Simulation summary

Q: What does hybrid DFT (HSE06) give for Pt on Al's site in wurtzite AlN [P63mc] (charge +1, spin 1, about C3v symmetry, nucleus: Pt with 4 N at 2.03 to 2.05 Å, part of the defect and with the most spin) (remark: transition-metal guests' couplings missed their lab check; the orbital term is left out, and may be large)?
A: The ¹⁹⁵Pt dipolar hyperfine constant A_dip (A_∥ = A_iso + 2A_dip) is -238 MHz.

Q: What does B3LYP-D4/C-PCM give for wet-chemical scission of the titanium silicate model compound TiF₃–OSi(OH)₃ at its Ti–O linkage by HF combined with H₃O⁺ in aqueous medium (3 extra explicit H2O, [preassociated etchant] = 1 M, via initial coordination of the entering group to the metal) (remark: this method missed its lab check; the metal has fewer neighbors than in many solids, so may react far more easily than its film; the metal may hold too few waters; ωB97M-V's barriers on metals are below measured ones; forms with a further bridge, which can be much lower, were left out)?
A: The G(top) − G(bottom) at 25 °C for the two points that set the ωB97M-V barrier is 26.7 kJ/mol.

Task: estimate the r2SCAN+rVV10 result for an N atom (bonded to 2 C and Zr, and to Al of the surface; one of 2 alike) of intact adsorbed Zr(NMe2)4 on uncovered (111) face of aluminum (surface coverage 0.91 nm⁻²).
Answer: internuclear distance of the nitrogen-carbon bond 1.47 angstrom, internuclear distance of the nitrogen-zirconium bond 2.39 angstrom, N–Al bond length to the surface 1.97 angstrom and height along the surface normal, measured from the adsorbate-free slab's topmost heavy atom 2.6 angstrom

Task: estimate the r2SCAN+rVV10 result for a shorted capacitor of wurtzite Zn0.67Mg0.33O (0001) between Hf-ended HfN(111) electrodes (8 cation planes thick, ordered alloy with zigzag chains of the rarer cation, rock-salt HfN strained to fit the film, single domain, planes counted from the interface that the polarization points away from) (remark: not checked against measurements; an interface reacted).
Answer: out-of-plane polar offset Δz(cation–anion) at cation plane 7 0.64 angstrom and out-of-plane polar offset Δz(cation–anion) at cation plane 8 -2.01 angstrom

Task: estimate the DFT (r2SCAN) result for the F–F complex (F_O–F_O) in wurtzite BeO [#186] (defect charge of -2) (remark: leaves out electrons in basins with no nucleus).
Answer: Be Bader charge (one atom, 1.3 Å from the defect center) 1.58 e, Be Bader charge (one atom, 1.5 Å from the defect center) 1.56 e, Be Bader charge (one atom, 2.0 Å from the defect center) 1.75 e, Be Bader charge (one atom, 2.4 Å from the defect center) 1.72 e, Bader charge of one Be atom 2.5 Å from the defect center (lower value of the 2 types at that distance) 1.60 e and net Bader charge of one beryllium atom located 2.5 Å from the center of the defect, for the higher-valued of 2 kinds of site there 1.68 e

Q: What does r2SCAN+rVV10 give for a surface Si atom (bonded to 3 Si, and to I of the adsorbate; 0.4 Å below the adsorbate-free surface's top heavy atom; one of 3 alike) beside intact adsorbed TiI4 on bare Si(100), with buckled dimers (p(2×2)) (coverage 0.85 per nm²) (remark: at best metastable, as a reacted form is lower)?
A: The d_min(Si–Si) is 2.34 angstrom, the longest Si-Si bond distance is 2.39 angstrom and the silicon–iodine bond distance to the adsorbate is 2.61 angstrom.

Q: What does hybrid DFT (HSE06) give for the N–N complex (N_O–N_O) in HfO₄Zr [#7] (polar orthorhombic phase, Hf and Zr in alternate (001) planes, charge -1, spin 1/2, on the O site with 2 Hf and 1 Zr at a mean 2.11 Å and the O site with 2 Hf and 2 Zr at a mean 2.19 Å, about C1 symmetry, nucleus: N with 2 Hf at 2.10 to 2.17 Å and 1 Zr at 2.21 Å, part of the defect and with the most spin) (remark: this charge is never the stable one)?
A: The ¹⁴N principal hyperfine coupling constant (smallest in magnitude) is -16.6 MHz, the intermediate-magnitude principal value of the ¹⁴N hyperfine tensor is -17.4 MHz, the ¹⁴N HFC tensor principal value of greatest magnitude is 91.4 MHz and the core polarisation term of the ¹⁴N isotropic HFCC is -36.7 MHz.

Task: estimate the PBE0-D3(BJ)//ωB97X-D3(BJ) (ωB97X-V for some structures) result for the reaction of RuCl₂(CO)₃ with CH₃OH to form Ru(CH₃O)Cl(CO)₃ and HCl in the gas phase (remark: the same calculation in ωB97M-V missed its lab check on activation energies; the saddle lies below the separated products).
Answer: enthalpy of activation at 298 K (singlet pathway, from separated reactants) 28.8 kJ/mol

Q: What does LAK on r2SCAN geometries give for an In atom (bonded to 5 O; 3.93 Å from the defect) at an O vacancy (charge +2; the missing O was bonded to 2 Ga and 1 Zn; nearest metals Ga at 2.3 Å, Zn at 2.4 Å, Ga at 2.6 Å, Ga at 3.5 Å and Ga at 3.6 Å) in In-Ga-Zn oxide (amorphous, 1:4:1 metal atomic ratio) (remark: such values missed their lab check, which had only other elements; a learned potential made the glass)?
A: The ¹¹⁵In nuclear quadrupole coupling constant (C_Q) is -217 MHz.

Task: estimate the hybrid DFT (HSE06) result for Hf on Al's site next to interstitial O in α-Al2O3 [R-3c] (in its lowest form at each charge) (remark: the supercell may bias an open shell's anisotropy; not checked against measurements).
Answer: CTL (+2/+1) referenced to the valence band edge, cell volume changed hydrostatically by -1.5% 0.536 eV, CTL (+2/+1) referenced to the valence band edge, cell volume changed hydrostatically by +1.5% 0.572 eV, Fermi level above E_V at which the stable charge state changes between +2 and +1, with -2% biaxial strain in the (001) plane 0.428 eV, Fermi level above E_V at which the stable charge state changes between +2 and +1, with +2% biaxial strain in the (001) plane 0.475 eV, thermodynamic transition level (+2/+1) relative to the valence band maximum, uniaxial stress along [100] giving -1% strain, energetically preferred orientation 0.437 eV and thermodynamic transition level (+2/+1) relative to the valence band maximum, uniaxial stress along [100] giving +1% strain, energetically preferred orientation 0.436 eV

Q: What does ωB97X-D3(BJ) give for the gas-phase protolysis Rh(EtCp)(chd) + HCOOH → Rh(HCOO)(chd) + EtCpH (EtCpH: 1-ethylcyclopentadiene, chd: 1,3-cyclohexadiene)?
A: The r(Rh–C) of the reacting bond in the first reactant is 2.21 angstrom, the Mayer bond order of the first reactant's reacting rhodium–carbon bond is 1.84, the atomic charge of Rh in the first reactant from Hirshfeld population analysis is 0.33 e, the second reactant's reacting H–O bond length is 0.97 angstrom and the Mayer bond order in reactant 2 of the H–O bond involved in the reaction is 0.95.

Task: estimate the ωB97X-D3(BJ) result for gaseous Hf(OMe)4(PMe3) (name: tetramethoxo(trimethylphosphine)hafnium).
Answer: Hirshfeld partial charge on hafnium 0.73 e, lowest Hirshfeld charge on a single methoxo ligand -0.26 e, most positive Hirshfeld partial charge on a single methoxide ligand -0.24 e and trimethylphosphine ligand Hirshfeld charge 0.26 e

Task: estimate the RPBE//r2SCAN+rVV10 result for the removal of one surface atom as Mo(g) on initially clean Mo(100) after adsorption of 7.6 H atoms per nm² (cell area 0.79 nm²) (remark: not checked against measurements; an upper bound; r2SCAN+rVV10's magnetism here may be an artefact).
Answer: energy required for removal at the least strongly held site found, any ligands being taken from the surface 5.91 eV

Task: estimate the LAK on r2SCAN geometries result for an O atom (bonded to 2 Ga and 1 Zn; 3.17 Å from the defect) at interstitial H (charge +1; as a hydroxyl; nearest metals Ga at 2.4 Å, Ga at 2.5 Å, Ga at 2.5 Å, Zn at 3.0 Å and Ga at 3.1 Å) in amorphous gallium zinc oxide with an atomic Ga:Zn ratio of 5:1 (remark: such values missed their lab check; a learned potential made the glass; the sign means little, as η is near 1).
Answer: C_Q(¹⁷O) 4.26 MHz

Task: estimate the DFT (r2SCAN) result for H_i at the Si₃N₄/GaN interface for both polarities of GaN (z = 4.9 Å into the GaN from interface 2, GaN N face (0001̄) against Si₃N₄, coordination 1 N (q = +1) and 3 Ga (q = -1)) (remark: one site in one model; a metastable level in HSE06; the same calculation in HSE06 missed its lab check).
Answer: (0/-1) charge transition level above the VBM of GaN 1.48 eV

Task: estimate the LDA on r2SCAN+rVV10 geometries result for FE PbZr₀.₅Ti₀.₅O₃ (tetragonal, P4mm, (001) orientation) between the O-terminated (101) faces of two IrO₂ electrodes shorted together (11 cation planes thick, ending in PbO, ordered alloy, rutile IrO2 strained to fit the film, single domain) (remark: not checked against measurements; the electrode is strained by up to 5.9%; an interface reacted).
Answer: internal electric field along the film normal (positive along the polarization) -2.0 MV/cm

Q: What does r2SCAN on r2SCAN+rVV10 geometries give for the reaction Si-O + H2 → Si-H + H-O of one molecule with one Si-O bond in standard-density a-SiO₂ network prepared by the bond-switch technique (attack at the Si of one SiO4 unit, 1.64 Å bond picked for low final-state energy, leaving O shared by 2 Si with a bridging angle of 143°) (remark: barely checked against measurements; the glass is a bond-switching model; probably about 0.2 eV too low, to judge by coupled cluster on molecules)?
A: The transition state energy E_TS (referenced to the free gas and pristine glass) is 2.17 eV and the activation barrier ΔE‡ referenced to the molecule's most stable precursor state at the bond is 2.21 eV.

Task: estimate the BEEF-vdW on rescaled rev-vdW-DF2 geometries result for N diffusing outward at the Ir(100) surface (1.7 N nm⁻², initial state: lowest-energy site 2.15–4.3 Å deep, final state: lowest-energy site ≤ 2.15 Å deep) (remark: not checked against measurements; the real surface reconstructs, unlike this one; the saddle leads to a state with a displaced host atom; not the effective barrier, as the route passes a lower minimum that would trap the atom).
Answer: saddle-point energy relative to the initial site, ZPE not included 1.62 eV

Task: estimate the r2SCAN+rVV10 result for the short-circuited W(110)/Pca2_1-HfO₂(001)/W(110) heterostructure (8 cation planes thick, bcc W strained to fit the film, abrupt single-domain model, polarization counted from cubic fluorite, with 1/2 H added for each outermost cation at its top interface, polarized toward the top interface) (remark: not checked against measurements; includes any change in the interface's reconstruction).
Answer: uncorrected ΔE_H vs. stoichiometric interface and H₂ (0 K) -0.71 eV per H added

Task: estimate the harmonic transition-state theory on optB88-vdW//rev-vdW-DF2 result for the SiH₃–H bond-breaking step SiH₄* → SiH₃* + H* on Si-terminated t-MoSi₂(112) with 1.8 C₆H₆ nm⁻² preadsorbed (A = 1.65 nm²) (remark: the same calculation in rev-vdW-DF2 missed its lab check on clean surfaces' barriers; an adsorbed state may be short-lived).
Answer: 300 °C reverse rate constant per site at unit coverages, log10(k/s⁻¹) 3.1

Task: estimate the PBEsol on rescaled r2SCAN geometries result for a free-standing 0.42 nm diameter [100] nanowire of orthorhombic Si₂Zr [#63] (ZrSi₂ per period, 3 atoms in total) (remark: another spin state competes).
Answer: highest atom-resolved magnetic moment 0.70 μB, lowest signed atom-resolved magnetic moment (positive along the largest moment) 0.00 μB and net total of the atom-resolved magnetic moments (3-atom cell) 0.71 μB

Task: estimate the DFT (r2SCAN) result for an O atom (bonded to 1 Ga and 2 Zn at 1.81 to 1.95 Å) in amorphous gallium zinc oxide with an atomic Ga:Zn ratio of 1:2 (sample 5, generated by quenching, no defect introduced) (remark: such values missed their lab check; a learned potential made the glass).
Answer: C_Q(¹⁷O) 4.35 MHz and quadrupolar asymmetry parameter η_Q 0.16

Q: What does r2SCAN-D4/SMD//B3LYP-D4 give for Y-O bond breaking by HCl(aq) in Y₂O₃ modeled as an Y(OH)F(H₂O)-OY(OH)₂(H₂O) cluster (3 extra explicit H2O, [preassociated etchant] = 1 M, via initial coordination of the entering group to the metal) (remark: this method missed its lab check; includes the metal's uptake of water; the metal may hold too few waters; forms with a further bridge, which can be much lower, were left out)?
A: The Gibbs free energy of association of the separated reactants into the reactant complex at 25 °C is -135.0 kJ/mol, the G(TS1) − G(separated reactants) for Y–Cl formation at 25 °C is -114.5 kJ/mol and the G(product complex) − G(separated reactants) at 25 °C is -110.7 kJ/mol.

Task: estimate the LAK on r2SCAN geometries result for an O atom (bonded to 2 In and 1 Ga; 2.80 Å from the defect) at an O vacancy (charge +2; the missing O was bonded to 3 In; nearest metals In at 2.7 Å, In at 2.7 Å, Ga at 2.8 Å, In at 2.9 Å and In at 3.2 Å) in amorphous indium gallium oxide with an atomic In:Ga ratio of 1:1 (remark: such values missed their lab check; a learned potential made the glass).
Answer: C_Q(¹⁷O) 4.35 MHz

Q: What does HSE06 at r2SCAN's lattice give for the O–P complex (O_C–P_Si) in 4H-CSi (4H polytype, charge +2, Cs symmetry, local vibrational mode: the only one, mostly of atoms other than the defect's P and O, in a phonon gap) (remark: its lab check passed, but had no case like this)?
A: The harmonic frequency ω is 725 cm⁻¹.

Q: What does PBEsol on r2SCAN+rVV10 geometries give for a slab model of the tetragonal ZrO₂ (101) surface (P42/nmc, free-standing, 6 cation layers) (indexed on a 3.6 × 3.6 × 5.2 Å cell, with 2 H2O taken up on each face, doped with 1 Ge for Zr per 45 Å² cell, dopants in the outermost cation layer) (remark: not checked against measurements; sensitive to the arrangement of H)?
A: The vacuum-level step change ΔΔE_vac (doped minus undoped, dopant side minus opposite side) is 0.32 eV.

Q: What does G0W0@ωB97X-D3(BJ)//ωB97X-D3(BJ) give for gaseous MoCl2(NCMe)2 (name: bis(acetonitrile)dichloromolybdenum) (remark: not checked against measurements)?
A: The negative of the energy of occupied level 19 relative to vacuum, counted from the highest, degenerate levels grouped is 29.8 eV.

Task: estimate the transition-state theory on r2SCAN+rVV10 result for the reaction NH3 → NH2* + H* (dissociative adsorption) on unpassivated Ti(0001) surface (surface supercell of 1.19 nm²) (remark: this method missed its lab check on barriers; r2SCAN+rVV10's magnetism here may be an artefact).
Answer: log10 of the rate constant in s⁻¹ from the adsorbed state at 100 °C 8.0, log10 of the rate constant in s⁻¹ from the adsorbed state at 200 °C 8.8, log10 of the rate constant in s⁻¹ from the adsorbed state at 300 °C 9.4 and log10 of the rate constant in s⁻¹ from the adsorbed state at 400 °C 9.8

Q: What does TASK on r2SCAN geometries give for anatase TiO₂:F (I41/amd) with F_O on 3.12% of O sites, 1.8×10²¹ cm⁻³ (non-SOC calculation, ordered array of neutral impurities, host at its undoped r2SCAN lattice constants) (remark: not checked against measurements)?
A: The Fermi level referenced to the CBM in the charged, jellium-compensated undoped cell with as many conduction electrons is 0.435 eV.

Q: What does r2SCAN+rVV10 give for the reaction GaCH3(g) + H* → GaH(CH3)* (insertion in a surface bond) at a surface Sn atom next to Ge on Ge(001)-(2×1):H (surface supercell of 2.56 nm²) (remark: not checked against measurements)?
A: The pre-reaction adsorption energy, negative when bound is -0.51 eV and the reaction energy from separated reactants to product is -1.67 eV.

Q: What does ωB97M-V/SMD//B3LYP-D4 give for Si-O bond breaking by HF(aq) in SiO₂ modeled as a Si(OH)F₂-OSiH₃ cluster (1 additional explicit water molecule(s), etchant 1 mol/L, associative pathway) (remark: this method missed its lab check)?
A: The largest free energy barrier at 25 °C measured from the reactants or any preceding minimum is 50.4 kJ/mol, the log10(k_Eyring/s⁻¹) per bond at 25 °C with 1 mol/L etchant is 4.0 and the log_10 of the per-bond second-order Eyring rate constant (M⁻¹ s⁻¹) at 25 °C in the dilute limit is 4.0.

Q: What does LAK on r2SCAN geometries give for an O atom (bonded to 3 In and 1 Zn; 3.47 Å from the defect) at an O vacancy (charge 0; the missing O was bonded to 2 In and 1 Zn; nearest metals Zn at 1.7 Å, In at 2.1 Å, In at 2.5 Å, Zn at 2.7 Å and In at 3.0 Å) in amorphous indium zinc oxide with an atomic In:Zn ratio of 5:1 (remark: such values missed their lab check; a learned potential made the glass; it may ionize in a larger cell)?
A: The C_Q(¹⁷O) is 3.00 MHz.